{"compound": "amorphous indium gallium zinc oxide with an atomic ratio of In:Ga:Zn = 1:1:4", "system": "Zn atom (bonded to 4 O; 3.64 Å from the defect) at an O vacancy holding two H (charge +2; as one H on metal and a hydroxyl; the missing O was bonded to 2 Ga and 1 Zn; nearest metals Ga at 1.8 Å, Zn at 1.9 Å, Ga at 2.0 Å, Ga at 3.2 Å and Ga at 3.4 Å)", "method": "LAK on r2SCAN geometries", "remark": "such values missed their lab check; a learned potential made the glass", "⁶⁷Zn quadrupole coupling constant (C_Q) [MHz]": -18.6}
{"compound": "Rh(111) (clean surface)", "system": "surface Rh atom (bonded to 9 Rh, and to 2 C of the adsorbate; 0.2 Å above the adsorbate-free surface's top heavy atom; one of 2 alike) beside intact adsorbed MgCp2, 1.01 nm⁻² coverage", "method": "r2SCAN+rVV10", "remark": "partly dissociated, with a bond stretched by over 18%; at best metastable, as a reacted form is lower", "d_min(Rh–Rh) [Å]": 2.65, "maximum Rh–Rh bond length [Å]": 2.78, "shortest Rh–C bond length to the adsorbate [Å]": 2.24, "longest Rh–C(ads) bond length [Å]": 2.51}
{"compound": "electron-induced dipolar dissociation of gaseous WBr₅ into Br⁻ and WBr₄⁺", "method": "PBE0-D3(BJ)//ωB97X-D3(BJ)", "remark": "not checked against measurements", "reaction threshold energy from thermochemistry at 0 K [eV]": 6.61}
{"compound": "rutile GeO2", "space_group": "P42/mnm", "method": "HSE", "O–Ge distance to the 2 nearest Ge neighbors [Å]": 1.88, "O–Ge bond-stretching force constant (2 nearest Ge neighbours) [eV/Å²]": 8.5, "O–Ge distance (3rd nearest Ge atom) [Å]": 1.91, "O–Ge stretching force constant for the 3rd nearest Ge atom [eV/Å²]": 5.4}
{"compound": "amorphous In-Ga-O with In:Ga = 2:1", "system": "O atom (bonded to 3 In and 1 Ga; 3.92 Å from the defect) at interstitial H (charge -1; as a hydroxyl; nearest metals In at 2.4 Å, In at 2.6 Å, In at 2.7 Å, In at 2.8 Å and Ga at 3.1 Å)", "method": "r²SCAN", "remark": "not checked against measurements; a learned potential made the glass; metals trap two of the electrons, and in HSE06 such forms are almost never as stable as charge +1; without the cell's charged background, about 0.2 eV higher per unit of positive charge; with the core hole its sign may differ", "initial-state chemical shift of the O 1s binding energy from its mean in the defect-free film [eV]": 0.04, "O 1s binding energy shift in the initial-state approximation, relative to the same atom without the defect [eV]": -0.04}
{"compound": "the aqueous cleavage of the Sn-O bond of Sn(OH)3-OZn(OH)(H2O)2 (a cluster model of an oxide of In, Ga, Zn or Sn, such as IGZO or ITO) by OH⁻", "system": "3 further explicit waters, etchant at 1 mol/L, hydrolysis", "method": "LC-ωPBE-D3(BJ)/SMD//B3LYP-D4", "remark": "this method missed its lab check; includes the metal's uptake of water; the metal may hold too few waters; forms with a further bridge, which can be much lower, were left out", "relative Gibbs energy of the pre-reactive complex (25 °C, separated reactants as zero) [kJ mol⁻¹]": -123.0, "ΔGTS relative to the free reactants for Sn–O bond scission at 25 °C [kJ mol⁻¹]": -68.5, "ΔGPC relative to isolated reactants (T = 25 °C) [kJ mol⁻¹]": -108.4}
{"compound": "lithium–iron neutral-atom pair in isolation", "system": "lowest-energy state found, with respect to the isolated atoms", "method": "scalar-relativistic LDA", "remark": "not checked against measurements", "interaction energy at a separation of 0.07 Å [eV]": 9735.5, "interaction energy at a separation of 0.1 Å [eV]": 5730.2, "interaction energy at a separation of 0.125 Å [eV]": 4023.3, "interaction energy at a separation of 0.15 Å [eV]": 2964.4, "interaction energy at a separation of 0.2 Å [eV]": 1740.5, "interaction energy at a separation of 0.25 Å [eV]": 1082.6}
{"compound": "bare WC(0001), ending in W", "system": "etch step CH3F(g) → CH2 (on 3 W) + F (on 1 W) + H (on 3 W) (CH3F breaking its C-F bond), surface area of 0.88 nm² per cell", "method": "transition-state theory on rev-vdW-DF2//r2SCAN+rVV10", "remark": "not checked against measurements; the saddle may be that of another motion", "log10 of the rate in s⁻¹ at which a free site reacts over the barrier with the gas at 1 Torr, 25 °C": -3.7, "log10 of the rate in s⁻¹ at which a free site reacts over the barrier with the gas at 1 Torr, 250 °C": -1.3, "log10 of the rate in s⁻¹ at which a free site reacts over the barrier with the gas at 1 Torr, 600 °C": 0.2, "lg(k/s⁻¹) at 25 °C, reactant already adsorbed": 1.4, "lg(k/s⁻¹) at 250 °C, reactant already adsorbed": 5.9, "lg(k/s⁻¹) at 600 °C, reactant already adsorbed": 8.4}
{"compound": "rearranged hydroxylated (OH-terminated) hexagonal La₂O₃(0001) surface at an adsorbed HF coverage of 1.7 nm⁻²", "system": "reaction HF(g) → HF(surface, split or whole), surface area of 1.20 nm² per cell", "method": "rev-vdW-DF2//r2SCAN+rVV10", "remark": "not checked against measurements; a rebuilt layer, which a real surface needn't reach", "integral reaction energy at this coverage, averaged from zero coverage [eV]": -1.80, "mean differential reaction energy over the coverage step from 0.8 per nm² to this coverage [eV]": -1.72}
{"compound": "the gas-phase reaction Ti(vinyl)Cl3 → TiHCl3 + C2H2", "method": "transition-state theory on CCSD(T)//ωB97M-V", "remark": "not checked against measurements; the saddle lies below the separated products", "log10 k_uni (s⁻¹) in the high-pressure limit at 200 °C": -6.9, "log10 k_uni (s⁻¹) in the high-pressure limit at 300 °C": -3.4, "log10 k_uni (s⁻¹) in the high-pressure limit at 400 °C": -0.9}
{"compound": "amorphous InGaZnO4", "system": "O atom (bonded to 1 In and 3 Zn; 3.14 Å from the defect) at interstitial H (charge -1; as a hydroxyl; nearest metals Zn at 2.5 Å, Zn at 2.5 Å, Ga at 2.7 Å, In at 2.9 Å and Ga at 3.0 Å)", "method": "r²SCAN", "remark": "not checked against measurements; a learned potential made the glass; it may ionize in a larger cell; metals trap two of the electrons, and in HSE06 such forms are almost never as stable as charge +1; without the cell's charged background, about 0.2 eV higher per unit of positive charge; with the core hole its sign may differ", "initial-state chemical shift of the O 1s binding energy from its mean in the defect-free film [eV]": -0.36, "O 1s binding energy shift in the initial-state approximation, relative to the same atom without the defect [eV]": 0.31}
{"compound": "Hf₂Pd", "space_group": "I4/mmm", "system": "DFT-r2SCAN optimised crystal structure", "method": "LAK + Boltzmann transport with a constant mean free path", "remark": "not checked against measurements", "transverse orbital magnetoresistance Δρ/ρ at Bλ = 100 T nm (averaged over three axes) [%]": 0.59, "transverse orbital magnetoresistance Δρ/ρ at Bλ = 1000 T nm (averaged over three axes) [%]": 21, "three-axis-averaged longitudinal orbital magnetoresistance at Bλ = 100 T·nm [%]": 0.28, "three-axis-averaged longitudinal orbital magnetoresistance at Bλ = 1000 T·nm [%]": 11}
{"compound": "hexagonal boron nitride", "system": "manganese atom occupying a boron lattice site", "method": "r2SCAN+rVV10 with HSE06 band edges", "remark": "less sure for a partly filled d or f shell; a charge may not be stable; the host's gap may be too narrow; this method missed its lab check", "transition level ε(−1/−2) measured from the VBM [eV]": 5.38, "transition level ε(−1/−2) measured down from the CBM [eV]": 0.14}
{"compound": "anatase TiO2 with 2 B for Ti and 1 O vacancy in 16 formula units", "system": "lowest arrangement found, stress-free, space group P-1, the ideal anatase cell's axes a ≤ b, single domain at 0 K and fixed strain", "method": "DFT-LDA", "remark": "the same calculation in r2SCAN+rVV10 missed its lab check", "effective dielectric constant along the a axis over a ±1 MV/cm field range": 36.0, "induced polarization P_ind (1 MV/cm, E ∥ a) [μC/cm2]": 3.10, "dielectric energy density under a field of 1 MV/cm applied along a [J/cm³]": 1.54}
{"compound": "HBr adsorbed on bare anatase TiO2(101)", "system": "coverage 0.86 per nm², reacted: split into Br (on Ti) and H (on O), 1 Br-H bond opened", "method": "rev-vdW-DF2//r2SCAN+rVV10", "remark": "not checked against measurements; other products may be lower", "reactive adsorption energy relative to the gas-phase molecule (negative = exothermic) [eV]": -0.95}
{"compound": "Si(100)-2×1 surface saturated with H–Si–Si–OH dimers, all oriented the same way within a row", "system": "B atom (bonded to 3 F, and to O of the surface) of intact adsorbed BF3, 0.85 nm⁻² coverage", "method": "r2SCAN+rVV10", "B-F bond length (min) [Å]": 1.35, "maximum B–F bond length [Å]": 1.39, "length of the B-O bond to the substrate [Å]": 1.60, "vertical offset Δz from the highest non-H atom of the pre-adsorption surface [Å]": 0.8}
{"compound": "monoclinic hafnium(IV) oxide", "space_group": "P2₁/c", "system": "oxygen–hafnium divacancy, charge -3, spin 1/2, on the O site with 3 Hf at a mean 2.08 Å, about C1 symmetry, nucleus: O with 2 Hf at 1.93 Å, 3.74 Å from the atom with the most spin", "method": "HSE", "¹⁷O A_iso [MHz]": -5.56, "A_dip(¹⁷O) (A∥ = A_iso + 2A_dip) [MHz]": -1.22, "¹⁷O quadrupole coupling constant [MHz]": 1.61, "EFG asymmetry parameter η": 0.70, "atomic spin population (Voronoi partitioning) [electrons]": 0.025, "Ns↑ − Ns↓ in the atom's PAW sphere [electrons]": 0.001}
{"compound": "W(110) (clean surface)", "system": "Cl atom (bonded to 3 W of the surface) of reacted TaCl5 (split into Cl4Ta (on W) and Cl (on W)), 0.88 nm⁻² coverage", "method": "r2SCAN ΔSCF on r2SCAN+rVV10 geometries", "remark": "not checked against measurements; other products may be lower", "ΔEB(Cl 2p3/2) vs. the mean for inequivalent Ta-bound Cl in TaCl₅(g) after adding the work function Φ of the adsorbate-free surface [eV]": -1.53, "initial-state part of the Cl 2p3/2 shift (relative to Cl bonded to Ta in gaseous TaCl5, the mean over its unlike such atoms, after adding the adsorbate-free surface's work function) [eV]": 1.11, "final-state (screening) part of the Cl 2p3/2 shift (relative to Cl bonded to Ta in gaseous TaCl5, the mean over its unlike such atoms, after adding the adsorbate-free surface's work function) [eV]": -2.64}
{"compound": "Sn single atom on pristine 1H-phase WSe₂ monolayer, free-standing", "method": "RPBE on r2SCAN+rVV10 geometries", "remark": "the same calculation in r2SCAN+rVV10 missed its lab check", "E_bind at the most favourable binding site, free-atom reference, positive when bound [eV]": 0.46, "energy at the penetration transition state, referenced to the free atom [eV]": 4.91}
{"compound": "silver–hafnium neutral-atom pair in isolation", "system": "different orbitals for different spins, lowest state found", "method": "scalar-relativistic PBE0", "remark": "unlike r2SCAN's", "twice the total spin projection (2S_z) at 2.2 Å": 1}
{"compound": "SiO₂/Si(001) (model 2)", "system": "interstitial H (charge -1; 9.1 Å into the Si from the interface; nearest its centre are H at 0.0 Å, Si at 1.7 Å and Si at 2.4 Å) in a stack", "method": "PBEsol on HSE06 geometries", "remark": "atoms' shifts narrowly missed their lab check; one small model of the interface", "defect-induced initial-state Si 2p core-level shift for one atom 4.3 Å from the defect center [eV]": -0.28, "initial-state contribution to the defect-induced Si 2p binding-energy shift ΔEB, averaged over 4 atoms at a distance of 4.4 Å from the defect center [eV]": -0.26}
{"compound": "first transition state in the aqueous cleavage of the Si-N bond of Si(NH2)2(OH)-NHSiH3 (a cluster model of silicon nitride) by NH2OH (by its O)", "system": "3 further explicit waters, etchant at 1 mol/L, associative path; at this point: Si-O forms", "method": "B3LYP-D4/C-PCM", "Si–N distance to the leaving group [Å]": 1.729, "magnitude of the unstable-mode frequency [cm-1]": 126, "r(Si–O, forming) [Å]": 2.469, "entering group–reaction centre–leaving group angle [degrees]": 89}
{"compound": "amorphous indium gallium zinc oxide with an atomic ratio of In:Ga:Zn = 2:1:2", "system": "Ga atom (bonded to 4 O; 3.70 Å from the defect) at interstitial H (charge -1; as H on metal; nearest metals Zn at 1.7 Å, In at 1.8 Å, In at 2.4 Å, In at 3.1 Å and Zn at 3.6 Å)", "method": "r²SCAN", "remark": "not checked against measurements; a learned potential made the glass; usually not the lowest form at this charge; without the cell's charged background, about 0.2 eV higher per unit of positive charge; with the core hole its sign may differ", "initial-state chemical shift of the Ga 1s binding energy from its mean in the defect-free film [eV]": 0.39, "Ga 1s binding energy shift in the initial-state approximation, relative to the same atom without the defect [eV]": 0.13}
{"compound": "gas-phase dissociation Ga(MeCp)Me⁻ (rearranged) → Ga(MeCp) + CH3⁻", "method": "ωB97M-V//ωB97X-D3(BJ)", "remark": "not checked against measurements", "energy of dissociation at 0 K [eV]": 1.86}
{"compound": "Ge-Si bond oxidation in an aqueous medium with HO₂⁻ as the oxidant (SiGe represented by a GeH(SiH₃)F-SiH₃ cluster)", "system": "explicit solvation by 3 extra H2O, etchant conc. 1 M, nonconcerted oxidation, alternate mechanism to the lowest found", "method": "r2SCAN-D4/SMD//B3LYP-D4", "remark": "this method missed its lab check; ωB97M-V's barriers for Ge and SiGe are far above those from measured etch rates", "largest free energy barrier at 25 °C measured from the reactants or any preceding minimum [kJ mol⁻¹]": 32.0}
{"compound": "amorphous In-Ga oxide (In:Ga = 1:1)", "system": "O atom (of those within 4 Å) whose 1s level changes most at an O vacancy (charge 0)", "method": "r2SCAN with half a core hole", "remark": "such values missed their lab check; a learned potential made the glass; some sites may ionize in a larger cell; some sites aren't minima in HSE06; some sites include a lasting rearrangement of the glass", "O K-edge onset (σ = 0.25 Mb, 1 eV broadening, calibrated to expt. ZnO peak, avg. of 16 sites) [eV]": 531.56, "lowest O K-edge XAS onset energy among 16 sites (at a cross section of 0.25 Mb, broadened by 1 eV, aligned to the experimental ZnO peak) [eV]": 530.78, "max E_onset of the O K edge (16 sites, σ_abs = 0.25 Mb, broadening 1 eV, aligned to exp. ZnO peak) [eV]": 533.45, "SD (1σ) of the O K-edge XANES onset energy over 16 sites [eV]": 0.78, "spectral center of mass of the oxygen K-edge XAS within 528–548 eV, after 1 eV broadening and alignment to the measured ZnO peak, mean over 16 sites [eV]": 538.65, "O K-edge NEXAFS centroid position over 528–548 eV, lowest among 16 sites, after broadening by 1 eV and aligning to the peak measured for ZnO [eV]": 538.01}
{"compound": "cobalt monosilicide", "space_group": "P2₁3", "system": "randomly distributed substitutional P on Si sites, Si-site fraction 6%, overall site fraction 3.1/100", "method": "LDA on PBEsol geometries", "Fermi-level DOS per atom [states/(eV atom)]": 0.17}
{"compound": "BN(C(CH₃)(NCH₃))(CH₃)(ad) on the ruthenium (101̄5) crystal face", "method": "rev-vdW-DF2", "net charge of the adsorbed species by Bader analysis [e]": -0.08, "work function change upon adsorption at one adsorbate per 1.35 nm² [eV]": -1.02, "harmonic ν_max of the adsorbate [cm-1]": 3061}
{"compound": "dissociative attachment process e + PS₂ → S + PS⁻ in the gas phase", "method": "r2SCAN-D4//ωB97X-D3(BJ)", "remark": "not checked against measurements", "reaction threshold energy from thermochemistry at 0 K [eV]": 1.82}
{"compound": "boron-doped wurtzite AlN (4.17% of cation sites)", "system": "Al₄₆B₂N₄₈ SQS (one configuration), (0001) film strained biaxially by 0%, homogeneous +P to -P or reverse switching through the layered hexagonal structure", "method": "GGA-PBEsol", "half of the polarisation reversal 2P_s along the c-axis [μC/cm2]": 135.9}
{"compound": "Al₂Ca", "space_group": "Fd3̄m", "system": "Al lattice sites left vacant at random, 9% of Al sites, equivalent to 5.9 per 100 total lattice sites, no thermal vibrations, isotropic average", "method": "r2SCAN + Kubo-Greenwood on PBEsol geometries", "remark": "not checked against measurements", "residual (zero-temperature) resistivity [micro-ohm cm]": 63.6, "concentration-normalised residual resistivity of the defects [μΩ cm per % of sites]": 11}
{"compound": "reaction Co(Me-amd)2(g) + AlI3(g) → CoAl(s) + 2 CH3CN(g) + 2 HCN(g) + H2(g) + 3/2 I2(g) + 2 CH4(g)", "system": "Me-amd: N,N'-dimethylacetamidinate", "method": "RPBE//rev-vdW-DF2", "remark": "this method missed its lab check, putting depositions too far uphill", "electronic energy change of the reaction, ΔE [eV]": 2.80, "free energy of reaction, ΔGr, at 200 °C and a partial pressure of 1 bar for each gas [eV]": -2.04, "free energy of reaction, ΔGr, at 300 °C and a partial pressure of 1 bar for each gas [eV]": -2.91, "free energy of reaction, ΔGr, at 400 °C and a partial pressure of 1 bar for each gas [eV]": -3.77}